DFT results

1. methylated a-SiO<sub>2</sub> slab modeling SiOCH, bearing 2.8 Si-CH<sub>3</sub> groups and 1.4 OH groups per nm², reaction O-H* + Si(OH)(OtBu)3 → O-Si(OH)(OtBu)2* + tBuOH (Si(OH)(OtBu)3 = tris(tert-butoxy)(hydroxy)silane), 10 Pa gas pressure, 1.45 nm² cell: transition-state theory on ωB97M-V//r2SCAN+rVV10 (remark: not checked against measurements; one patch of a glass that a learned potential made; the slab may have a lower form) log10 of the rate constant of desorption of the gaseous product in s⁻¹ (250 °C) 13.0